Simulation summary

| crystal | symmetry | case | functional | remark | result |
|---|---|---|---|---|---|
| RuIr3 | Pm-3m | - | DFT (PBEsol) | - | density of states within about 0.2 eV of the Fermi energy 0.906 states/eV per atom; mean Fermi velocity ⟨v<sub>F</sub>⟩ 6.519 10⁵ m/s; ħω_p (directional average) 10.10 eV; (ρλ)_avg over directions 3.918 10⁻¹⁶ Ω m²; structural energy difference relative to the I4/mmm form -1.26 meV/atom |
| Nb<sub>2</sub>W<sub>5</sub> | R-3m | - | r²SCAN+SOC | - | density of states within about 0.2 eV of the Fermi energy 0.371 states/eV per atom |
| TaAu | Cmcm | - | r²SCAN+rVV10 | - | density of states within about 0.2 eV of the Fermi energy 0.648 states/eV per atom; mean Fermi velocity ⟨v<sub>F</sub>⟩ 4.867 10⁵ m/s |
| CuAuAl<sub>2</sub>S<sub>4</sub> | I-4 | - | DFT (PBEsol) | - | formation enthalpy -0.7 eV atom⁻¹ |
| NaZnSeH | R-3m | biaxially strained by -1.5% in the (11-20) plane | HSE06 hybrid DFT | - | calculated min. direct gap 3.298 eV |
| LaScIn<sub>2</sub>O<sub>6</sub> | R-3 | ε_[11-20] = -1.6%, uniaxial | r²SCAN+rVV10 | - | total energy per atom referenced to zero strain 2.194 meV/atom; uniaxial stress (tension positive) -2.902 GPa |
| YScAs | P4/nmm | - | r2SCAN meta-GGA | - | theoretical density 5.203 g/cc; mean NN distance 2.943 angstrom; unit cell dimension a 4.121 angstrom; unit-cell parameter c 7.847 angstrom; average of the 8 shortest interatomic distances from the Sc site 2.916 angstrom |
| Zr2TiCu | P4/mmm | +3% biaxial strain in the (100) plane | DFT (PBEsol) | - | calculated band gap 0.0 eV |
| Zr2TiSi6 | C222 | - | r2SCAN meta-GGA | - | theoretical density 4.657 g/cc; mean NN distance 2.623 angstrom; unit cell dimension a 4.887 angstrom; b-axis length 8.577 angstrom; unit-cell parameter c 6.786 angstrom; average of the 10 shortest interatomic distances from the Ti site 2.758 angstrom |
| Na<sub>2</sub>CrOCl<sub>5</sub> | Cm | - | PBEsol+SOC | - | maximum local spin moment 1.055 μ_B; largest absolute orbital contribution to an atom's magnetic moment 0.014 μ_B |
| Zn<sub>4</sub>SnSiO<sub>8</sub> | I-4 | - | DFT-LDA | doubtful | orientationally averaged effective hole mass (harmonic average) 3.042 m_e |
| YRuGa<sub>5</sub> | P4/mmm | - | vdW-DF-C09 | - | calculated band gap 0.0 eV |
| W<sub>4</sub>Mo | Fmmm | - | DFT (PBEsol) | - | calculated band gap 0.0 eV |
| MgZn<sub>3</sub>S<sub>2</sub>Te<sub>2</sub> | C2 | ε_[100] = -1.6%, uniaxial | r2SCAN meta-GGA | - | volume 25 A^3/atom |
| Ga<sub>2</sub>BAs<sub>3</sub> | I-4m2 | biaxially strained by +1.5% in the (001) plane | PET-MAD-S 1.6+D3(BJ) (machine-learned potential) | - | volume 20 A^3/atom |
| tantalum tetratelluride | P4/mcc | ε_[001] = +1.6%, uniaxial | r2SCAN meta-GGA | - | strain averaged over the two transverse directions -0.148 % |
| SrMgCd2Zn2 | P-3m1 | - | HSE06 hybrid DFT | - | calculated band gap 0.0 eV |
| Ti<sub>6</sub>Nb<sub>3</sub>NiPd<sub>2</sub> | Cmmm | [100], [001] shear strain component = +3.38% | HSE06 hybrid DFT | - | calculated band gap 0.0 eV |
| ZrReSe3Te | P3m1 | at 4 GPa | r²SCAN+rVV10 | - | volume 22 A^3/atom |
| Ca<sub>4</sub>SeSF<sub>4</sub> | Cmmm | - | DFT (PBEsol) | - | bulk modulus 67 GPa |
| Ta<sub>5</sub>W | P-3m1 | at 16 GPa | r2SCAN meta-GGA | - | calculated band gap 0.0 eV |
| calcium orthogermanate | Pbam | - | vdW-DF3-opt1 | - | orientationally averaged effective hole mass (harmonic average) 1.909 m_e |
| Ga<sub>2</sub>BAlN<sub>3</sub>Sb | Pm | using the Ga<sub>2</sub>BAlN<sub>3</sub>As cell parameters | HSE06 hybrid DFT | - | density of states within about 0.2 eV of the Fermi energy 0.024 states/eV per atom |
| Zn<sub>4</sub>Se<sub>2</sub>STe | Pm | - | r2SCAN meta-GGA | - | volume 23 A^3/atom |